rev-vdW-DF2//r2SCAN+rVV10 gives MoCl5 adsorbed on a full inhibitor layer of butanal (bound by butanal → C4H7O* + ½ H2; 5.9 per nm²), less one molecule per cell, on clean molybdenum (110) surface (simulation cell cross-section 1.54 nm²) (remark: not checked against measurements; the adsorbed precursor is ionized, so this holds only at about one per cell) an E_ads of the molecule (negative = bound) of -1.40 eV.
ωB97M-V//ωB97X-D3(BJ) gives the gas-phase oxygen transfer CoCp(CO) + N2O → CoOCp(CO) + N2 (remark: this method missed its lab check on activation energies; part of the path wasn't followed, so the barrier may be higher) a H(TS) − H(separated reactants) at 298 K for triplet step 2 of 2 of 37.7 kJ/mol.
B3LYP-D4/C-PCM predicts that SiH(SiH₃)₂-SiH₃ in water (starting species, no attack yet on the dash-marked bond) has an interatomic distance r(Si-Si) for the bond to the departing group of 2.346 angstrom.
LAK on r2SCAN geometries gives a Zn atom (bonded to 4 O; 2.60 Å from the defect) at an O vacancy holding one H (charge +1; as H on metal; the missing O was bonded to 3 In and 1 Zn; nearest metals In at 1.9 Å, In at 2.5 Å, Zn at 2.6 Å, In at 2.7 Å and In at 3.3 Å) in amorphous mixed oxide of indium, gallium and zinc in the atomic proportions 2:1:1 (remark: such values missed their lab check; a learned potential made the glass; includes a lasting rearrangement of the glass) an electric quadrupole interaction constant C_Q(⁶⁷Zn) of -28.9 MHz.